Computed values

At the transition-state theory on r²SCAN+rVV10 level, a zinc adatom on iridium (111) (remark: this method missed its lab check on barriers; only a scale, as the barrier is under 3 kT) shows a jump rate per path along the easiest diffusion direction at 400 °C of 1.8e+11 s⁻¹. According to transition-state theory on r²SCAN+rVV10, a zirconium adatom on gold (111) (remark: this method missed its lab check on barriers; the adatom is metastable, as it's lower once it enters or rearranges the surface; only a scale, as the barrier is under 3 kT) has a jump rate per path along the easiest diffusion direction at 25 °C of 3.2e+11 s⁻¹, a jump rate per path along the easiest diffusion direction at 100 °C of 5.3e+11 s⁻¹, a jump rate per path along the easiest diffusion direction at 250 °C of 9.5e+11 s⁻¹ and a jump rate per path along the easiest diffusion direction at 400 °C of 1.3e+12 s⁻¹.